## orthorhombic TbSeI [Pmmn]
r2SCAN+rVV10 results
electron effective mass parallel to the layers: 0.71 mₑ
electron density-of-states effective mass: 1.1 mₑ
effective density of states in the conduction band at room temperature: 3e+19 cm⁻³
energy difference between the first and second conduction bands: 0.00 eV
effective mass of holes: 0.87 mₑ
in-plane m$_{h}$*: 0.82 mₑ

## orthorhombic ErSI [Pmmn]
r2SCAN+rVV10 results
electron effective mass parallel to the layers: 0.67 mₑ
electron density-of-states effective mass: 1.1 mₑ
effective density of states in the conduction band at room temperature: 3e+19 cm⁻³
energy difference between the first and second conduction bands: 0.21 eV
effective mass of holes: 0.82 mₑ
in-plane m$_{h}$*: 0.83 mₑ

## tvalchrelidzeite (Hg$_{3}$SbAsS$_{3}$)
r2SCAN+rVV10 results
electron effective mass parallel to the layers: 0.71 mₑ
electron density-of-states effective mass: 0.97 mₑ
effective density of states in the conduction band at room temperature: 2.4e+19 cm⁻³
energy difference between the first and second conduction bands: 0.00 eV
effective mass of holes: 0.70 mₑ
in-plane m$_{h}$*: 0.50 mₑ

## monoclinic PbInSe$_{2}$Br [P2$_{1}$/m]
r2SCAN+rVV10 results
electron effective mass parallel to the layers: 0.35 mₑ
electron density-of-states effective mass: 0.76 mₑ
effective density of states in the conduction band at room temperature: 1.7e+19 cm⁻³
energy difference between the first and second conduction bands: 0.40 eV
effective mass of holes: 0.48 mₑ
in-plane m$_{h}$*: 0.33 mₑ